Relaxed structures from a DFT study of an As vacancy near the interface of Al2O3 on As-terminated GaAs(001)

They can include metastable forms and reference structures, such as a clean host or a free molecule. Learned potentials proposed many of the starting structures, and made any amorphous part.

A periodic cell (Al56As55Ga48H4O78, net moment 1 μB), relaxed in r2SCAN:
241
Lattice="11.3358 0 0 0 11.3358 0 -0.0883 -0.3394 31.3893" pbc="T T T"
As 9.628 3.463 0.051
As 3.638 3.518 0.272
As 1.118 6.52 0.27
As 7.544 7.307 0.312
As 0.875 0.4 0.383
H 0.052 5.467 0.522
As 10.331 10.019 0.556
As 4.86 10.147 0.742
As 6.571 0.582 0.92
Ga 8.584 5.279 1.403
Ga 11.167 2.517 1.629
Ga 2.708 5.268 1.694
Ga 5.388 2.673 1.755
Ga 0.044 8.067 1.812
Ga 5.903 8.174 1.883
Ga 2.762 11.016 1.888
Ga 8.584 10.935 2.082
As 7.082 3.967 3.002
As 4.243 6.731 3.05
As 9.851 6.676 3.119
As 1.324 3.848 3.155
As 1.449 9.48 3.249
As 4.135 1.162 3.281
As 9.946 1.157 3.297
As 7.154 9.534 3.452
Ga 5.657 5.317 4.499
Ga 8.422 2.568 4.579
Ga 11.28 5.294 4.56
Ga 2.877 8.069 4.617
Ga 0.013 10.967 4.635
Ga 2.726 2.542 4.679
Ga 8.562 8.039 4.714
Ga 5.616 11.036 4.661
As 7.064 1.112 6.027
As 4.244 3.934 6.002
As 9.864 3.926 6.026
As 1.405 6.681 5.998
As 7.037 6.68 6.032
As 4.227 9.559 6.03
As 1.391 1.054 6.07
As 9.95 9.54 6.054
Ga 5.637 2.503 7.448
Ga 11.289 2.484 7.434
Ga 2.829 5.317 7.445
Ga 0.029 8.12 7.446
Ga 5.663 8.157 7.434
Ga 8.493 10.984 7.425
Ga 8.454 5.302 7.466
Ga 2.824 10.978 7.47
As 1.403 3.888 8.84
As 9.889 6.736 8.84
As 4.244 6.753 8.848
As 4.256 1.053 8.879
As 9.899 1.063 8.851
As 7.047 3.898 8.88
As 1.419 9.545 8.865
As 7.076 9.569 8.855
Ga 11.296 5.303 10.235
Ga 2.838 2.494 10.274
Ga 8.484 2.477 10.266
Ga 5.646 5.348 10.281
Ga 8.481 8.144 10.283
Ga 2.846 8.157 10.282
Ga -0.019 10.958 10.254
Ga 5.684 10.976 10.323
As 1.425 1.032 11.636
As 1.382 6.732 11.623
As 7.102 1.091 11.713
As 4.249 3.94 11.689
As 9.873 3.922 11.665
As 7.109 6.69 11.729
As 9.882 9.57 11.685
As 4.27 9.516 11.751
Ga 11.258 2.415 12.969
Ga -0.027 8.122 13.045
Ga 5.819 2.669 13.112
Ga 2.726 5.305 13.055
Ga 2.88 11.029 13.101
Ga 8.503 10.994 13.146
Ga 8.472 5.252 13.23
Ga 5.719 8.076 13.178
As 4.356 1.219 14.389
As 1.33 3.798 14.373
As 1.366 9.599 14.407
As 9.943 1.1 14.511
As 9.956 6.756 14.538
As 4.085 6.674 14.616
As 7.051 9.573 14.565
As 6.991 4.051 14.753
Ga 2.957 2.645 15.802
Ga 11.247 5.12 15.847
Ga 5.712 -0.154 15.882
Ga 8.49 2.513 15.95
Ga 2.752 8.33 15.92
Ga 0.156 11.084 15.9
Ga 8.592 8.235 15.967
As 4.132 5.057 16.58
As 1.915 6.208 16.965
As 9.632 10.151 17.107
As 3.738 10.298 17.134
As 1.957 0.784 17.338
As 10.107 3.646 17.399
As 7.09 1.067 17.515
Ga 7.211 6.911 17.462
H 5.976 2.128 17.698
H 1.626 6.059 18.454
Al 8.695 5.17 18.638
Al 10.026 9.842 19.396
Al 4.235 10.269 19.501
O 9.721 6.107 19.723
Al 6.377 7.375 19.762
O 10.877 8.333 19.973
O 5.312 0.296 20.098
O 5.035 8.749 20.063
O 8.404 10.124 20.121
O 8.203 4.303 20.186
O 2.214 7.501 20.239
O 2.555 10.328 20.16
Al 7.266 0.117 20.291
O 2.721 1.993 20.28
Al 1.469 0.574 20.427
O 5.456 3.256 20.426
Al 1.171 9.081 20.393
O 0.052 10.661 20.406
O 5.091 6.257 20.488
O 8.245 1.594 20.581
Al 4.436 1.79 20.591
O 0.247 1.965 20.61
O 0.342 4.629 20.638
Al 3.917 7.564 20.727
Al 7.223 3.053 20.828
O 2.833 4.677 20.768
Al 1.533 5.914 20.779
O 7.732 7.736 20.843
Al 9.581 7.425 20.945
Al 1.521 3.267 20.952
Al 9.884 4.756 20.968
Al 4.572 4.699 21.165
Al 9.975 1.659 21.3
Al 7.862 9.234 21.886
O 9.699 3.263 22.1
O 7.201 10.918 22.128
O 9.737 6.058 22.203
O 9.598 8.905 22.176
O 1.056 9.061 22.173
O 1.762 0.623 22.295
O 4.393 1.694 22.361
Al 10.924 10.124 22.401
O 10.139 0.405 22.511
O 1.324 6.361 22.509
O 3.746 7.715 22.463
O 6.995 2.907 22.607
O 1.479 3.445 22.894
O 4.824 4.525 22.874
Al 3.393 0.389 23.036
Al 2.054 7.913 23.03
O 4.129 10.241 22.967
O 6.669 8.533 23.194
Al 4.925 8.806 23.283
Al 8.558 3.06 23.436
Al 5.44 2.595 23.469
Al 1.336 1.802 23.586
Al 1.301 5.06 23.713
Al 7.506 0.219 23.762
Al 9.527 5.935 23.926
O 8.626 1.545 24.247
O 11.205 10.339 24.204
O 6.005 0.934 24.378
O 8.481 4.508 24.385
O 2.735 1.133 24.511
O 8.738 7.391 24.477
Al 10.041 0.411 24.552
O -0.043 1.808 24.626
Al 4.591 5.057 24.607
O 2.75 5.603 24.602
O 8.651 10.413 24.574
O 11.095 5.369 24.666
O 2.042 8.478 24.688
Al 6.724 7.667 24.838
O 4.946 3.318 24.966
O 6.275 5.932 25.036
O 4.91 8.233 24.954
Al 9.104 8.887 25.356
Al 0.769 9.52 25.417
Al 3.473 9.003 25.822
Al 7.491 4.894 25.855
Al 5.609 0.363 26.016
O 4.247 10.593 25.965
Al 2.853 0.547 26.201
O 7.556 8.525 26.279
O 10.718 8.748 26.305
Al -0.024 1.987 26.41
Al 2.726 6.032 26.391
O 1.909 10.347 26.409
O 10.299 0.512 26.514
O 4.144 5.04 26.5
Al 10.819 5.123 26.504
O 8.985 5.624 26.62
Al 4.725 3.385 26.742
O 1.705 1.876 26.828
O 6.991 0.061 26.944
O 4.457 1.515 26.851
O 10.606 3.468 26.979
O 6.551 3.831 26.976
O 1.134 5.611 26.979
O 3.16 7.681 26.98
Al 7.699 8.399 28.003
Al 11.108 8.678 28.124
Al 10.326 0.309 28.287
O 3.752 3.153 28.432
Al 8.829 5.66 28.401
O 7.41 6.732 28.494
Al 1.727 2.362 28.576
O 9.395 8.595 28.631
Al 6.94 0.137 28.661
O 11.201 1.768 28.729
Al 6.813 3.57 28.749
O 10.547 5.518 28.671
O 1.038 7.62 28.697
O 0.191 10.335 28.672
Al 4.442 1.396 28.761
Al 2.96 7.707 28.774
O 8.482 4.024 28.888
Al 1.044 5.739 28.921
O 5.138 -0.24 29.002
O 6.234 1.93 29.004
O 8.8 0.005 29.126
O 2.659 0.887 29.071
Al 10.538 3.533 29.075
O 2.91 5.896 29.086
O 1.06 3.894 29.155
O 7.095 9.53 29.238
O 4.84 7.785 29.298
O 5.66 4.856 29.407
O 2.946 9.428 29.382
Al 3.903 4.488 29.644
Al 1.75 10.741 29.562
Al 4.765 9.543 29.743
Al 6.102 6.565 29.751
Al 8.79 9.718 29.976
H 6.863 0.403 30.852

A periodic cell (Al56As55Ga48H4O78, net moment 1 μB), relaxed in r2SCAN:
241
Lattice="11.3358 0 0 0 11.3358 0 -0.0883 -0.3394 31.3893" pbc="T T T"
As 9.628 3.473 0.055
As 3.628 3.531 0.282
As 1.115 6.536 0.273
As 7.535 7.309 0.325
As 0.868 0.408 0.384
H 0.049 5.481 0.516
As 10.323 10.03 0.57
As 4.85 10.159 0.746
As 6.558 0.595 0.924
Ga 8.572 5.285 1.405
Ga 11.156 2.53 1.637
Ga 2.696 5.283 1.697
Ga 5.372 2.683 1.761
Ga 0.031 8.075 1.816
Ga 5.889 8.185 1.884
Ga 2.747 11.028 1.892
Ga 8.566 10.951 2.086
As 7.061 3.984 3.005
As 9.829 6.692 3.124
As 4.222 6.754 3.053
As 1.306 3.867 3.161
As 4.112 1.177 3.288
As 9.924 1.175 3.301
As 1.429 9.496 3.255
As 7.132 9.551 3.456
Ga 5.634 5.341 4.495
Ga 8.395 2.589 4.578
Ga 11.256 5.313 4.564
Ga 2.854 8.088 4.621
Ga -0.011 10.986 4.635
Ga 2.699 2.559 4.685
Ga 8.536 8.057 4.718
Ga 5.59 11.052 4.664
As 7.029 1.141 6.026
As 4.206 3.972 5.997
As 9.829 3.951 6.03
As 1.373 6.706 6.002
As 7.006 6.7 6.039
As 4.193 9.583 6.037
As 1.353 1.077 6.078
As 9.918 9.568 6.055
Ga 5.598 2.546 7.43
Ga 11.242 2.506 7.438
Ga -0.004 8.15 7.441
Ga 5.621 8.173 7.435
Ga 8.457 11.016 7.42
Ga 2.785 5.341 7.452
Ga 8.424 5.329 7.476
Ga 2.785 11 7.475
As 1.344 3.915 8.845
As 9.865 6.77 8.843
As 7.037 9.598 8.836
As 4.206 1.114 8.855
As 9.845 1.095 8.865
As 7.002 3.925 8.884
As 4.188 6.783 8.859
As 1.368 9.573 8.875
Ga 2.767 2.516 10.273
Ga 8.426 2.512 10.285
Ga 11.257 5.337 10.256
Ga 5.592 5.37 10.278
Ga 2.782 8.182 10.302
Ga 8.451 8.186 10.261
Ga 5.637 11.034 10.258
Ga 11.268 10.994 10.262
As 1.351 1.072 11.66
As 7.04 1.095 11.713
As 4.162 3.975 11.681
As 9.805 3.971 11.688
As 1.349 6.729 11.677
As 7.038 6.771 11.686
As 4.201 9.644 11.671
As 9.828 9.609 11.698
Ga 11.216 2.487 13.001
Ga 11.248 8.143 13.039
Ga 5.618 8.215 13.041
Ga 5.631 2.596 13.054
Ga 2.795 11.047 13.121
Ga 2.742 5.343 13.169
Ga 8.368 5.34 13.186
Ga 8.472 11.055 13.175
As 1.339 9.536 14.434
As 4.206 1.24 14.461
As 1.279 3.809 14.46
As 4.253 6.826 14.488
As 9.918 1.151 14.553
As 6.955 3.92 14.616
As 9.892 6.737 14.566
As 6.957 9.609 14.552
Ga 8.765 8.522 15.764
Ga 5.616 -0.127 15.895
Ga 11.149 5.093 15.946
Ga 2.795 8.21 15.879
Ga 0.116 11.041 15.895
Ga 2.759 2.547 15.999
Ga 8.436 2.514 16.03
Ga 5.499 5.382 16.07
As 1.843 6.136 16.995
As 3.698 10.205 17.139
As 9.562 10.243 17.175
As 1.874 0.607 17.406
As 3.611 4.417 17.435
As 7.001 1.083 17.517
As 9.788 3.863 17.505
H 5.889 2.151 17.692
H 1.366 6.426 18.4
Al 8.382 5.461 18.769
Al 10.085 9.807 19.438
Al 4.309 10.186 19.489
O 9.718 6.136 19.728
Al 6.582 7.148 19.753
O 5.139 8.648 19.943
O 10.956 8.306 19.974
O 5.365 0.228 20.105
O 8.465 10.12 20.136
O 2.301 7.457 20.243
O 2.636 10.279 20.17
Al 7.306 0.087 20.341
O 2.766 1.949 20.267
O 8.162 4.364 20.272
Al 1.521 0.544 20.397
O 5.498 3.19 20.436
Al 1.258 9.042 20.4
O 0.116 10.629 20.408
O 5.173 6.179 20.502
O 8.279 1.58 20.561
Al 4.477 1.73 20.588
O 0.291 1.939 20.581
O 0.384 4.62 20.602
Al 4.029 7.509 20.694
Al 7.259 3.035 20.848
O 2.868 4.636 20.821
Al 1.592 5.885 20.793
Al 1.559 3.244 20.927
Al 9.908 4.752 20.908
O 7.798 7.733 20.915
Al 9.647 7.418 20.983
Al 4.612 4.635 21.159
Al 10.02 1.647 21.279
Al 7.925 9.216 21.932
O 9.734 3.245 22.069
O 9.821 6.031 22.201
O 9.678 8.908 22.187
O 1.128 9.039 22.175
O 7.255 10.9 22.151
O 1.792 0.588 22.282
O 4.429 1.645 22.36
O 3.827 7.691 22.436
Al 11.01 10.128 22.394
O 10.195 0.399 22.499
O 1.376 6.344 22.514
O 7.036 2.851 22.621
O 1.501 3.416 22.881
O 4.87 4.462 22.875
Al 3.417 0.35 23.032
Al 2.132 7.887 23.017
O 4.164 10.207 22.988
O 6.724 8.534 23.234
Al 4.976 8.78 23.294
Al 8.608 3.032 23.421
Al 5.466 2.568 23.465
Al 1.365 1.774 23.569
Al 1.339 5.03 23.703
Al 7.548 0.205 23.787
Al 9.575 5.903 23.914
O -0.063 10.34 24.198
O 8.677 1.525 24.253
O 6.042 0.907 24.39
O 8.525 4.48 24.374
Al 10.09 0.392 24.546
O 2.755 1.098 24.506
O 8.784 7.358 24.473
O -0.005 1.797 24.621
Al 4.627 5.018 24.603
O 2.79 5.567 24.597
O 8.706 10.391 24.576
O 11.137 5.338 24.666
O 2.095 8.449 24.679
Al 6.761 7.633 24.851
O 4.967 3.28 24.972
O 6.313 5.896 25.031
O 4.946 8.193 24.961
Al 9.143 8.857 25.35
Al 0.816 9.491 25.403
Al 7.53 4.855 25.842
Al 3.513 8.972 25.821
Al 5.635 0.337 26.019
O 4.278 10.564 25.966
Al 2.879 0.517 26.196
O 7.599 8.494 26.28
O 10.758 8.727 26.291
Al 0.013 1.972 26.398
Al 2.761 6.007 26.383
O 1.941 10.313 26.415
O 10.338 0.5 26.515
O 4.178 5.015 26.503
Al 10.853 5.099 26.496
O 9.016 5.595 26.615
Al 4.753 3.358 26.743
O 1.735 1.845 26.839
O 7.018 0.033 26.944
O 4.48 1.486 26.856
O 10.644 3.446 26.984
O 6.582 3.803 26.972
O 1.168 5.588 26.977
O 3.19 7.654 26.981
Al 7.735 8.384 28.006
Al 11.142 8.668 28.111
Al 10.355 0.303 28.285
O 3.781 3.131 28.438
Al 8.857 5.637 28.392
O 7.445 6.718 28.505
Al 1.75 2.343 28.585
O 9.432 8.588 28.626
Al 6.966 0.114 28.66
Al 6.838 3.549 28.746
O 10.574 5.499 28.67
O 1.063 7.603 28.688
O 0.215 10.324 28.675
Al 4.465 1.373 28.76
O 11.229 1.754 28.752
Al 2.98 7.69 28.771
O 8.508 4.002 28.884
Al 1.07 5.723 28.911
O 5.162 -0.263 29.002
O 6.257 1.909 29.004
O 8.828 0.003 29.124
O 2.684 0.871 29.093
Al 10.566 3.519 29.077
O 2.933 5.882 29.095
O 1.087 3.881 29.161
O 7.136 9.52 29.239
O 4.863 7.777 29.299
O 5.686 4.84 29.405
O 2.957 9.411 29.389
Al 3.927 4.474 29.643
Al 1.766 10.729 29.571
Al 6.124 6.553 29.749
Al 4.769 9.53 29.75
Al 8.827 9.717 29.964
H 6.852 0.418 30.859

A periodic cell (Al56As55Ga48H4O78, net moment 1 μB), relaxed in r2SCAN:
241
Lattice="11.3358 0 0 0 11.3358 0 -0.0883 -0.3394 31.3893" pbc="T T T"
As 9.624 3.477 0.056
As 3.628 3.536 0.28
As 1.115 6.54 0.273
As 7.536 7.315 0.323
As 0.867 0.411 0.384
H 0.048 5.485 0.514
As 10.322 10.033 0.567
As 4.849 10.162 0.745
As 6.557 0.598 0.925
Ga 8.571 5.29 1.403
Ga 11.155 2.532 1.635
Ga 2.696 5.285 1.697
Ga 5.371 2.687 1.76
Ga 0.03 8.079 1.815
Ga 5.89 8.189 1.882
Ga 2.746 11.03 1.891
Ga 8.566 10.953 2.084
As 7.061 3.987 3.005
As 9.83 6.694 3.124
As 4.223 6.756 3.051
As 1.305 3.868 3.16
As 4.112 1.179 3.287
As 9.924 1.176 3.3
As 1.429 9.498 3.254
As 7.132 9.553 3.456
Ga 5.634 5.344 4.495
Ga 8.395 2.591 4.577
Ga 11.256 5.313 4.562
Ga 2.855 8.088 4.619
Ga -0.011 10.986 4.633
Ga 2.698 2.559 4.684
Ga 8.538 8.059 4.716
Ga 5.59 11.054 4.663
As 7.031 1.142 6.025
As 9.83 3.95 6.029
As 4.207 3.972 5.994
As 1.376 6.705 6
As 7.01 6.702 6.038
As 4.194 9.582 6.036
As 1.353 1.075 6.077
As 9.92 9.567 6.055
Ga 5.599 2.547 7.428
Ga 11.241 2.502 7.436
Ga 2.787 5.339 7.45
Ga 0 8.148 7.44
Ga 5.627 8.176 7.434
Ga 8.459 11.016 7.418
Ga 8.426 5.329 7.475
Ga 2.783 10.995 7.475
As 4.206 1.113 8.849
As 1.344 3.912 8.841
As 9.869 6.768 8.843
As 7.041 9.602 8.839
As 9.848 1.09 8.867
As 7.006 3.923 8.883
As 4.197 6.779 8.854
As 1.37 9.566 8.879
Ga 2.76 2.503 10.266
Ga 8.427 2.506 10.286
Ga 11.255 5.328 10.254
Ga 5.604 5.375 10.274
Ga 2.794 8.173 10.299
Ga 8.463 8.191 10.263
Ga 5.638 11.042 10.256
Ga 11.261 10.979 10.268
As 1.348 1.059 11.658
As 7.058 1.078 11.72
As 4.165 3.969 11.664
As 9.803 3.964 11.69
As 1.341 6.734 11.668
As 7.051 6.772 11.685
As 4.212 9.638 11.664
As 9.83 9.602 11.716
Ga 11.201 2.464 12.999
Ga 5.626 2.568 13.022
Ga 5.692 8.276 13.04
Ga 2.706 5.319 13.121
Ga 11.226 8.117 13.068
Ga 2.794 11.027 13.11
Ga 8.428 5.394 13.193
Ga 8.454 11.004 13.227
As 4.221 1.211 14.445
As 4.215 6.885 14.408
As 1.341 9.524 14.43
As 1.273 3.789 14.45
As 9.915 1.127 14.56
As 7.009 3.888 14.588
As 9.869 6.792 14.616
As 7.023 9.546 14.632
Ga 5.175 5.07 15.643
Ga 11.113 5.095 15.887
Ga 2.78 8.214 15.904
Ga 0.094 10.993 15.911
Ga 5.637 11.161 15.862
Ga 2.733 2.476 15.957
Ga 8.462 2.461 16.091
Ga 8.506 8.204 16.211
As 1.847 6.111 16.962
As 3.708 10.209 17.136
As 9.57 10.194 17.164
As 1.871 0.594 17.395
As 3.645 4.391 17.379
As 6.987 1.044 17.522
As 9.8 3.877 17.505
H 5.882 2.122 17.691
H 1.445 6.37 18.395
Al 8.382 5.486 18.751
Al 10.074 9.836 19.426
Al 4.3 10.197 19.49
O 9.712 6.151 19.721
Al 6.566 7.147 19.745
O 5.127 8.657 19.939
O 10.943 8.326 19.977
O 5.351 0.239 20.106
O 8.452 10.127 20.148
O 2.286 7.467 20.237
O 2.624 10.29 20.167
Al 7.296 0.099 20.336
O 2.756 1.962 20.265
O 8.164 4.372 20.262
Al 1.513 0.554 20.412
O 5.487 3.203 20.434
Al 1.242 9.054 20.4
O 0.109 10.644 20.422
O 5.153 6.189 20.501
O 8.268 1.593 20.56
Al 4.468 1.741 20.589
O 0.283 1.949 20.585
O 0.374 4.631 20.601
Al 4.015 7.523 20.692
Al 7.252 3.051 20.843
O 2.858 4.645 20.794
Al 1.581 5.896 20.793
Al 1.547 3.255 20.929
Al 9.896 4.765 20.902
O 7.786 7.74 20.896
Al 9.638 7.434 20.974
Al 4.6 4.645 21.161
Al 10.009 1.658 21.279
Al 7.914 9.23 21.912
O 9.726 3.257 22.069
O 9.811 6.045 22.194
O 9.661 8.915 22.19
O 1.117 9.047 22.176
O 7.238 10.913 22.15
O 1.791 0.602 22.287
O 4.422 1.659 22.361
O 3.816 7.705 22.434
Al 10.994 10.135 22.391
O 10.182 0.409 22.5
O 1.374 6.352 22.513
O 7.027 2.87 22.618
O 1.499 3.429 22.88
O 4.853 4.476 22.876
Al 3.415 0.363 23.038
Al 2.123 7.9 23.017
O 4.157 10.218 22.99
O 6.717 8.54 23.223
Al 4.971 8.79 23.289
Al 8.6 3.045 23.419
Al 5.461 2.579 23.466
Al 1.362 1.788 23.572
Al 1.333 5.042 23.704
Al 7.54 0.215 23.784
Al 9.568 5.916 23.907
O 11.263 10.351 24.195
O 8.667 1.538 24.251
O 6.033 0.919 24.39
O 8.52 4.492 24.374
Al 10.081 0.404 24.541
O 2.752 1.114 24.509
O 8.776 7.368 24.472
O -0.012 1.809 24.619
Al 4.62 5.03 24.605
O 2.782 5.579 24.6
O 8.697 10.404 24.577
O 11.13 5.35 24.662
O 2.089 8.462 24.68
Al 6.759 7.643 24.843
O 4.965 3.293 24.972
O 6.307 5.907 25.029
O 4.942 8.204 24.957
Al 9.137 8.869 25.346
Al 0.809 9.505 25.401
Al 7.525 4.868 25.842
Al 3.509 8.98 25.818
Al 5.629 0.346 26.019
O 4.27 10.574 25.968
Al 2.872 0.528 26.199
O 7.592 8.505 26.276
O 10.752 8.738 26.289
Al 0.006 1.983 26.396
Al 2.753 6.016 26.387
O 1.931 10.328 26.415
O 10.331 0.513 26.515
O 4.171 5.025 26.505
Al 10.846 5.108 26.49
O 9.012 5.605 26.617
Al 4.749 3.369 26.744
O 1.727 1.858 26.838
O 7.012 0.042 26.944
O 4.475 1.497 26.856
O 10.639 3.457 26.983
O 6.578 3.815 26.973
O 1.158 5.6 26.977
O 3.185 7.665 26.98
Al 7.729 8.393 28.002
Al 11.136 8.678 28.108
Al 10.349 0.313 28.284
O 3.777 3.141 28.438
Al 8.852 5.647 28.395
O 7.44 6.727 28.503
Al 1.74 2.351 28.585
O 9.426 8.596 28.623
Al 6.961 0.125 28.66
Al 6.834 3.559 28.746
O 10.567 5.507 28.681
O 1.057 7.613 28.688
O 0.209 10.334 28.674
Al 4.46 1.384 28.76
O 11.222 1.765 28.754
Al 2.975 7.699 28.77
O 8.503 4.011 28.886
Al 1.063 5.732 28.913
O 5.157 -0.252 29.004
O 6.253 1.919 29.004
O 8.822 0.011 29.124
O 2.678 0.881 29.09
Al 10.56 3.53 29.08
O 2.927 5.892 29.093
O 1.083 3.89 29.161
O 7.129 9.527 29.237
O 4.858 7.785 29.299
O 5.681 4.849 29.406
O 2.953 9.42 29.387
Al 3.921 4.483 29.642
Al 1.761 10.737 29.568
Al 6.119 6.562 29.748
Al 4.766 9.539 29.748
Al 8.822 9.724 29.962
H 6.851 0.422 30.859

A periodic cell (Al56As55Ga48H4O78, charge +1), relaxed in r2SCAN:
241
Lattice="11.3358 0 0 0 11.3358 0 -0.0883 -0.3394 31.3893" pbc="T T T"
As 9.624 3.48 0.058
As 3.622 3.529 0.289
As 1.108 6.537 0.271
As 7.543 7.328 0.321
As 0.869 0.42 0.381
H 0.045 5.485 0.533
As 10.326 10.043 0.571
As 4.853 10.174 0.745
As 6.562 0.608 0.92
Ga 8.578 5.305 1.397
Ga 11.163 2.543 1.631
Ga 2.701 5.295 1.69
Ga 5.378 2.694 1.756
Ga 0.035 8.093 1.807
Ga 5.896 8.205 1.879
Ga 2.751 11.045 1.885
Ga 8.571 10.969 2.08
As 7.064 4.005 2.996
As 4.227 6.773 3.042
As 9.835 6.711 3.118
As 1.309 3.885 3.156
As 1.434 9.514 3.247
As 4.116 1.194 3.284
As 9.929 1.194 3.295
As 7.137 9.571 3.452
Ga 5.639 5.364 4.48
Ga 8.401 2.613 4.562
Ga 11.262 5.334 4.551
Ga 2.862 8.108 4.606
Ga -0.004 11.006 4.62
Ga 2.704 2.579 4.672
Ga 8.545 8.08 4.706
Ga 5.596 11.074 4.652
As 7.036 1.166 6.011
As 4.211 3.996 5.984
As 9.835 3.974 6.018
As 1.381 6.73 5.988
As 7.011 6.727 6.027
As 4.199 9.606 6.025
As 9.925 9.593 6.044
As 1.358 1.099 6.066
Ga 11.248 2.531 7.417
Ga 5.605 2.573 7.406
Ga 2.791 5.367 7.431
Ga 0.009 8.178 7.418
Ga 5.631 8.203 7.416
Ga 8.466 11.047 7.397
Ga 8.432 5.357 7.454
Ga 2.791 11.025 7.455
As 4.212 1.145 8.834
As 1.349 3.943 8.828
As 4.196 6.811 8.839
As 9.875 6.801 8.822
As 7.045 9.635 8.82
As 9.853 1.124 8.851
As 7.01 3.953 8.864
As 1.376 9.6 8.861
Ga 2.769 2.541 10.245
Ga 5.602 5.401 10.243
Ga 11.259 5.364 10.227
Ga 8.473 8.229 10.227
Ga 11.275 11.023 10.239
Ga 5.643 11.073 10.23
Ga 8.437 2.548 10.257
Ga 2.798 8.213 10.274
As 1.355 1.101 11.64
As 1.346 6.768 11.648
As 7.056 6.807 11.645
As 4.214 9.678 11.646
As 7.056 1.131 11.692
As 4.17 4.008 11.652
As 9.81 4.006 11.672
As 9.837 9.645 11.686
Ga 11.218 2.517 12.973
Ga 5.63 2.614 13.011
Ga 11.254 8.179 13.026
Ga 5.678 8.278 12.987
Ga 2.717 5.365 13.105
Ga 8.397 5.416 13.148
Ga 2.8 11.073 13.086
Ga 8.481 11.09 13.158
As 4.219 1.259 14.426
As 1.281 3.842 14.434
As 4.223 6.926 14.405
As 1.35 9.57 14.415
As 9.919 1.195 14.535
As 6.978 9.643 14.547
As 7.008 3.939 14.582
As 9.903 6.783 14.57
Ga 5.183 5.121 15.658
Ga 8.785 8.571 15.779
Ga 5.629 -0.091 15.873
Ga 2.739 2.532 15.94
Ga 11.159 5.122 15.925
Ga 2.796 8.269 15.891
Ga 0.124 11.085 15.861
Ga 8.465 2.523 16.073
As 1.873 6.166 16.961
As 3.706 10.263 17.132
As 9.593 10.296 17.169
As 1.871 0.653 17.38
As 3.651 4.432 17.382
As 6.993 1.116 17.507
As 9.853 3.877 17.509
H 5.887 2.192 17.66
H 1.466 6.429 18.388
O 7.196 6.607 18.593
Al 8.463 5.453 18.785
Al 10.075 9.803 19.426
Al 4.276 10.228 19.497
O 9.731 6.151 19.798
O 10.994 8.307 19.935
O 5.053 8.683 19.944
Al 6.58 7.385 20
O 5.358 0.249 20.103
O 8.423 10.067 20.073
O 2.272 7.448 20.247
O 2.601 10.303 20.166
O 2.753 1.948 20.276
O 8.186 4.352 20.258
Al 7.296 0.058 20.372
Al 1.502 0.547 20.449
O 5.496 3.211 20.437
Al 1.26 9.054 20.404
O 0.088 10.628 20.421
O 8.266 1.559 20.565
Al 4.471 1.752 20.599
O 0.28 1.937 20.609
O 0.383 4.614 20.621
O 5.184 6.229 20.568
Al 3.99 7.513 20.707
Al 7.259 3.033 20.842
O 2.881 4.635 20.814
Al 1.601 5.87 20.821
Al 1.557 3.238 20.957
Al 9.906 4.73 20.958
Al 9.834 7.405 21.031
Al 4.632 4.665 21.181
Al 10.005 1.631 21.294
Al 7.816 9.089 21.828
O 9.721 3.229 22.087
O 9.609 8.862 22.119
O 7.248 10.828 22.135
O 9.837 6.024 22.243
O 1.074 9.011 22.175
O 1.791 0.581 22.305
O 4.42 1.653 22.365
O 3.78 7.697 22.448
Al 10.96 10.11 22.399
O 10.159 0.37 22.497
O 1.356 6.331 22.532
O 7.03 2.847 22.613
O 1.499 3.41 22.898
O 4.867 4.457 22.893
Al 2.098 7.881 23.039
O 4.175 10.205 22.96
Al 3.428 0.348 23.051
O 6.699 8.461 23.226
Al 4.954 8.762 23.3
Al 8.591 3.01 23.439
Al 5.468 2.561 23.472
Al 1.364 1.766 23.595
Al 1.333 5.021 23.735
Al 7.54 0.154 23.77
Al 9.57 5.884 23.964
O 8.655 1.492 24.248
O 11.236 10.304 24.197
O 6.035 0.878 24.373
O 8.512 4.46 24.386
O 2.76 1.097 24.519
O 8.787 7.353 24.482
Al 10.066 0.369 24.576
O -0.019 1.769 24.63
Al 4.624 5.005 24.622
O 2.788 5.565 24.61
O 8.693 10.365 24.588
O 11.134 5.322 24.696
O 2.074 8.452 24.692
Al 6.739 7.616 24.869
O 4.981 3.267 24.983
O 6.304 5.882 25.047
O 4.928 8.189 24.969
Al 9.128 8.84 25.375
Al 0.794 9.488 25.422
Al 3.497 8.967 25.836
Al 7.518 4.838 25.859
Al 5.631 0.326 26.015
O 4.266 10.558 25.962
Al 2.875 0.514 26.211
O 7.579 8.476 26.292
O 10.744 8.718 26.312
Al 0.001 1.955 26.414
Al 2.762 5.995 26.403
O 1.927 10.315 26.42
O 10.326 0.479 26.522
O 4.177 4.999 26.511
Al 10.85 5.091 26.536
O 9.003 5.585 26.616
O 1.727 1.844 26.841
Al 4.753 3.344 26.756
O 7.012 0.022 26.942
O 4.477 1.475 26.86
O 10.627 3.431 26.991
O 6.577 3.789 26.989
O 1.174 5.569 26.991
O 3.183 7.647 26.992
Al 7.719 8.37 28.019
Al 11.129 8.651 28.132
Al 10.344 0.282 28.296
O 3.779 3.121 28.446
Al 8.846 5.63 28.395
O 7.432 6.703 28.511
Al 1.742 2.334 28.59
O 10.57 5.496 28.645
O 9.416 8.573 28.641
Al 6.958 0.105 28.659
O 11.219 1.738 28.746
O 1.058 7.591 28.7
O 0.208 10.308 28.685
Al 4.46 1.363 28.765
Al 6.836 3.538 28.762
Al 2.974 7.68 28.785
O 8.507 3.994 28.889
Al 1.068 5.71 28.924
O 5.155 -0.272 28.998
O 6.253 1.897 29.011
O 8.815 -0.015 29.131
O 2.678 0.862 29.09
Al 10.552 3.502 29.076
O 2.93 5.87 29.101
O 1.072 3.868 29.168
O 7.116 9.508 29.247
O 4.855 7.764 29.31
O 5.685 4.827 29.424
O 2.954 9.402 29.396
Al 1.763 10.719 29.573
Al 3.924 4.463 29.651
Al 6.116 6.543 29.76
Al 4.772 9.522 29.752
Al 8.807 9.7 29.98
H 6.849 0.437 30.855
